DFT results

r2SCAN with HSE06 band edges predicts that an antimony-on-tin substitution in wurtz-stannite Cu2CdSnS4 (in the growth that favours it most) has a midgap formation energy of 0.88 eV.

DFT-r2SCAN predicts that the (021) facet of Zr6GaC4 (Cmcm) (top layer Zr, then C, Zr, ZrC, Zr, Zr and ZrC) has an E_vac − E_F of 3.34 eV.

DFT-r2SCAN predicts that a carbon-on-silicon substitution next to a hafnium-on-silicon substitution in β-Si3N4 has an E_bind (positive if bound) for (C_{Si}-Hf_{Si}) (q = +1) formed from C_{Si} (q = +1) + Hf_{Si} (q = 0) of 1.02 eV, an E_bind (positive if bound) for (C_{Si}-Hf_{Si}) (q = 0) formed from C_{Si} (q = 0) + Hf_{Si} (q = 0) of 0.81 eV, an E_bind (positive if bound) for (C_{Si}-Hf_{Si}) (q = -1) formed from C_{Si} (q = -1) + Hf_{Si} (q = 0) of 1.53 eV, an E_bind (positive if bound) for (C_{Si}-Hf_{Si}) (q = -2) formed from C_{Si} (q = -2) + Hf_{Si} (q = 0) of 1.88 eV and an E_bind (positive if bound) for (C_{Si}-Hf_{Si}) (q = -3) formed from C_{Si} (q = -2) + Hf_{Si} (q = -1) of 1.96 eV.

DFT-r2SCAN predicts that the (103) facet of Sc4BBi2 (I4/mmm) (top layer half a plane of Sc, then Sc and Bi) has an E_vac − E_F of 2.95 eV.

r2SCAN with HSE06 band edges predicts that Y on Sb's site in double perovskite Ba2YSbO6 (Fm-3m) (in the growth that favours it most) has a charge-state +1 formation energy (E_F at the VB maximum) of 3.22 eV, a charge-state 0 formation energy (E_F at the VB maximum) of 3.19 eV, a charge-state -1 formation energy (E_F at the VB maximum) of 4.15 eV and a charge-state -2 formation energy (E_F at the VB maximum) of 5.32 eV.

DFT-r2SCAN gives a neutral fluorine vacancy in rutile-type PdF2 (P42/mnm) (F-rich) an energy of formation with atoms fixed at their unrelaxed positions of 4.09 eV and a change in total magnetic moment of 1 Bohr magnetons.

DFT-r2SCAN gives dilute-limit Ta incorporation in hexagonal YSi2 (remark: it replaces Si) a ΔH_sol at saturation of 2.38 eV, a volume change of the host lattice of 11.8 Å³ per solute atom and a strongest solute–vacancy binding energy among neighboring sites of -0.04 eV.

r2SCAN+rVV10 predicts that the (10-13) facet of La2Fe2I (P63/mmc) (top layer I, then LaFe) has an outward relaxation of surface I atoms relative to the slab center of 0.05 Å.

r2SCAN+rVV10 with HSE06 band edges gives a sulfur-on-oxygen substitution in C6H4CsNO3 (P21/c) (site 4e at 0.3 0.07 0.97, in equilibrium with the phases into which the crystal would decompose) a midgap formation energy of 0.83 eV.

r2SCAN with HSE06 band edges gives a sulfur-on-oxygen substitution in monoclinic Dy2O3 (site 2a at 0 0 0) (remark: further charges may be stable; 4f levels left out) a (0/2-) charge transition level above the VBM of 5.38 eV and a (0/2-) charge transition level below the CBM of 0.18 eV.

DFT-r2SCAN gives the (11-20) surface of Ca3IrIn3Sn2 (P-62m) (ending in half a plane of In over 2 In and, on the other side, ending in half a plane of In over 2 Ca) a surface energy γ̄ (mean of top and bottom surfaces) of 0.83 J m-2 and an azimuthally averaged mean surface stress (tensile > 0) of 0.6 N/m.

r2SCAN+U predicts that the (10-12) facet of BiCoSeO6 (P-31c) (top layer 3 O, then O) has a surface formation energy of 0.86 J m-2.

DFT-r2SCAN predicts that the (010) facet of SrNi2Si (Pmmn) (top layer Ni, then SrSi) has an average surface stress (f_xx + f_yy)/2 (positive in tension) of 0.9 N/m.

r2SCAN+rVV10 predicts that BiSb3Te6 (P21/m) has a formation energy from the elements of -0.13 eV/atom.

DFT-r2SCAN predicts that a neutral copper vacancy in sulvanite (Cu3VS4) (Cu-rich) has an energy of formation with atoms fixed at their unrelaxed positions of 1.37 eV.

r2SCAN+rVV10 gives the (101) facet of cristobalite-like GeSe2 (I-42d) (top layer half a plane of Se, then Se and Ge) a surface formation energy of 0.55 J m-2.

DFT-HSE06 gives O on F's site in KBi4F13 (I-4) (site 2c at 0 0.5 0.25) a (3+/1+) charge transition level above the VBM of 0.93 eV, a (3+/1+) charge transition level below the CBM of 5.67 eV, a (1+/0) charge transition level above the VBM of 1.13 eV, a (1+/0) charge transition level below the CBM of 5.47 eV, a (0/1-) charge transition level above the VBM of 1.35 eV and a (0/1-) charge transition level below the CBM of 5.26 eV.

DFT-r2SCAN gives a neutral Ge vacancy in Ti6Ge5 (Ibam) (site 4a at 0 0 0.25, Ge-rich) an energy of formation with atoms fixed at their unrelaxed positions of 2.69 eV and a change in total magnetic moment of 0.0 Bohr magnetons.

DFT-r2SCAN predicts that Cu3WO6 (Pa-3) has a computed lowest direct bandgap of 1.18 eV and a bandgap calculated with spin–orbit coupling (SOC) of 1.16 eV.

r2SCAN with HSE06 band edges gives a zinc-on-magnesium antisite in ordered Mg0.25Hg0.25Zn0.5S (I-42m) (in the growth that favours it most) (remark: further charges may be stable) a midgap formation energy of -0.04 eV.

PBE0 gives a magnesium-on-hafnium substitution next to a magnesium-on-hafnium substitution in m-HfO2 (remark: the host may rearrange around Mg_Hf–Mg_Hf(-1)) an E_bind (positive if bound) for (Mg_{Hf}-Mg_{Hf}) (q = -1) formed from Mg_{Hf} (q = -1) + Mg_{Hf} (q = 0) of 1.17 eV.

r2SCAN with HSE06 band edges predicts that an oxygen vacancy in Bi2TeO6 (Cmce) (site 8e at 0.25 0.25 0.25, in equilibrium with the phases into which the crystal would decompose) (remark: By its imaginary polar vibration the perfect crystal would distort at 0 K, and these numbers are for the undistorted form) has a midgap formation energy of 0.51 eV.

r2SCAN+rVV10 gives VSe2 (Fmm2) a computed 1L band gap of 0.64 eV.

r2SCAN with HSE06 band edges gives a cobalt-on-copper substitution in ordered CuAlTe0.5Se1.5 (C2) (remark: further charges may be stable) a full width at half maximum of the emission band at 300 K for electron capture at charge +1 of 0.24 eV.